AlIn2P2Sb (space group #156) by PBE+D3(BJ) (remark: doubtful) => density of states within about 0.2 eV of the Fermi energy 0.054 states/eV per atom